Calculated properties

## Pm-3m HoTl(100) on R-3m KPrO2(10-14)
r²SCAN+rVV10 results
shortest distance across: 2.12 Å
interface dipole: 3.20 eV

## BiO<sub>2</sub>(100) [C2/c]/Ga<sub>2</sub>O<sub>3</sub>(01-12) [R-3c] interface
r²SCAN+rVV10 with HSE06 band edges results
valence offset (film less substrate): 0.473 eV
conduction offset (film less substrate): -1.85 eV

## junction between Ag<sub>0.5</sub>K<sub>0.5</sub>NbO<sub>3</sub> and CaSn<sub>0.5</sub>Hf<sub>0.5</sub>O<sub>3</sub> on a (001) NdScO<sub>3</sub> substrate
a dielectric-dependent hybrid with spin–orbit coupling results
hole barrier from the first layer into the second: 1.00 eV
calculated first layer's gap: 2.70 eV
calculated second layer's gap: 6.69 eV

## film of CaS(100) [Fm-3m] on SiSe<sub>2</sub>(110) [Ibam]
r²SCAN+rVV10 results
work of separation: 0.195 J/m²
shortest distance across: 3.45 Å
interface dipole: -0.0383 eV

## Sc3MnO (space group Pm-3m)
r²SCAN results
formation energy: -1.32 eV/atom

## film of K(110) [Im-3m] on AlN(11-20) [P6<sub>3</sub>mc]
r²SCAN+rVV10 results
remark: this method failed a lab check: work of separation
work of separation: 0.447 J/m²

## film of CaF<sub>2</sub>(111) [Fm-3m] on SiO<sub>2</sub>(101) [P4<sub>1</sub>2<sub>1</sub>2]
r²SCAN+rVV10 results
shortest distance across: 1.59 Å
interface dipole: -2.44 eV

## film of SrTiO<sub>3</sub>(110) [Pm-3m] on BaTiO<sub>3</sub>(11-20) [R3m]
r²SCAN+rVV10 results
work of separation: 2.85 J/m²
shortest distance across: 2.05 Å
interface dipole: 0.0143 eV

## film of YSi(001) [Cmcm] on Co<sub>2</sub>MnSi(110) [Fm-3m], fit 2
r²SCAN+rVV10 results
work of separation: 2.45 J/m²
shortest distance across: 2.30 Å
contact potential: -1.62 eV

## BiOI(001) [P4/nmm]/PdS<sub>2</sub>(001) [Pbca] interface
r²SCAN+rVV10 with HSE06 band edges results
valence offset (film less substrate): -1.60 eV
conduction offset (film less substrate): -0.494 eV

## film of Pd<sub>7</sub>Se<sub>2</sub>(001) [P2<sub>1</sub>/c] on Bi<sub>2</sub>GeO<sub>5</sub>(100) [Cmc2<sub>1</sub>]
r²SCAN+rVV10 results
shortest distance across: 2.17 Å
interface dipole: -0.522 eV

## film of BN(110) [F-43m] on InP(110) [F-43m]
r²SCAN+rVV10 results
work of separation: 0.245 J/m²
shortest distance across: 3.07 Å
interface dipole: -0.124 eV

## amorphous SrTiO3 on 4H-SiC
r²SCAN results
remark: a learned potential made the glass
insulator density: 3.83 g/cm³
insulator's optical permittivity: 3.48

## junction between InAs and Al<sub>0.6875</sub>Ga<sub>0.3125</sub>As<sub>0.1875</sub>Sb<sub>0.8125</sub> on a (001) InP substrate
HSE06 with spin–orbit coupling results
electron barrier from the first layer into the second: 1.11 eV
hole barrier from the first layer into the second: -0.283 eV
calculated first layer's gap: 0.319 eV
calculated second layer's gap: 1.14 eV

## P4/nmm WO3(001) on P4/nmm BiOF(001)
r²SCAN+rVV10 with HSE06 band edges results
valence offset (film less substrate): -1.46 eV
conduction offset (film less substrate): -4.00 eV

## film of ScGe<sub>2</sub>(021) [Cmcm] on CaS(100) [Fm-3m]
r²SCAN+rVV10 results
shortest distance across: 2.62 Å
interface dipole: 1.03 eV

## HfO<sub>2</sub>(10-1) [P2<sub>1</sub>/c]/HfZrO<sub>4</sub>(101) [P-1] [baddeleyite (-101)] interface
r²SCAN+rVV10 with HSE06 band edges results
valence offset (film less substrate): -0.000349 eV
conduction offset (film less substrate): 0.297 eV

## BiGaGe<sub>10</sub>O<sub>24</sub> (space group Cmm2)
derived from HSE06 and from an estimate of the branch point (r²SCAN) results
shifted height of the branch point above the conduction-band bottom: 0.98 eV

## film of PtIn<sub>2</sub>(111) [Fm-3m] on Si<sub>3</sub>N<sub>4</sub>(10-10) [P6<sub>3</sub>/m], fit 2
r²SCAN+rVV10 results
remark: this method failed a lab check: work of separation
work of separation: 1.87 J/m²

## NbW<sub>9</sub> (space group Cmmm)
r²SCAN results
shear modulus: 147 GPa
Young's modulus: 380 GPa

## La<sub>2</sub>Zr<sub>2</sub>O<sub>7</sub>(110) [Fd-3m]/La<sub>2</sub>Hf<sub>2</sub>O<sub>7</sub>(110) [Fd-3m] interface
r²SCAN+rVV10 with HSE06 band edges results
valence offset (film less substrate): -0.101 eV
conduction offset (film less substrate): -0.459 eV

## CaWO<sub>4</sub>(001) [I4<sub>1</sub>/a]/CuBS<sub>2</sub>(101) [I-42d] interface
r²SCAN+rVV10 with HSE06 band edges results
valence offset (film less substrate): -3.36 eV
conduction offset (film less substrate): -0.515 eV

## Ti<sub>3</sub>TaO (space group Pm-3m)
r²SCAN results
energy given off on taking up solid Mg: 0.00 eV per Mg atom
mass that the first step takes up as Mg: 0.0 %

## CuI(110) [F-43m]/TlCl(110) [Pm-3m] interface
r²SCAN+rVV10 with HSE06 band edges results
valence offset (film less substrate): 1.07 eV
conduction offset (film less substrate): 1.37 eV

## P4/nmm ZrS(001) on Fm-3m CaS(100)
r²SCAN+rVV10 results
remark: this method failed a lab check: work of separation
work of separation: 0.414 J/m²

## film of MgBr<sub>2</sub>(0001) [P-3m1] on Cu<sub>2</sub>SiSe<sub>3</sub>(010) [Cc]
r²SCAN+rVV10 results
work of separation: 0.175 J/m²
shortest distance across: 3.56 Å
interface dipole: 0.0203 eV

## Al<sub>2</sub>O<sub>3</sub>(0001) [R-3c]/SnSe(100) [Pnma] interface
r²SCAN+rVV10 with HSE06 band edges results
valence offset (film less substrate): -2.21 eV
conduction offset (film less substrate): 5.01 eV

## Hf<sub>6</sub>NiAlSb (space group P-6)
r²SCAN results
energy above competing phases: 3 meV/atom
states at Fermi level: 0.60 per eV per atom

## Pm-3m RuAl(100) on Pa-3 PtP2(100)
r²SCAN+rVV10 results
remark: this method failed a lab check: work of separation
work of separation: 4.93 J/m²

## L12 VCo<sub>3</sub>
GGA-PBEsol results
density: 9.08 g/cm³
energy above competing phases: 5 meV/atom
states at Fermi level: 0.76 per eV per atom

## junction between Ga<sub>0.25</sub>In<sub>0.75</sub>As and In<sub>0.3125</sub>Al<sub>0.6875</sub>As<sub>0.625</sub>Sb<sub>0.375</sub> on a (001) In<sub>0.25</sub>Al<sub>0.75</sub>As substrate
HSE06 with spin–orbit coupling results
electron barrier from the first layer into the second: 0.963 eV
hole barrier from the first layer into the second: -0.114 eV
calculated first layer's gap: 0.468 eV
calculated second layer's gap: 1.32 eV

## Re(0001) coating on rock salt-type ZrC(001)
r²SCAN+rVV10 results
work of separation: 3.46 J/m²
work of adhesion (at most twice the metal's surface energy): 3.46 J/m²
contact angle: 85.4 degrees
spacing: 2.17 Å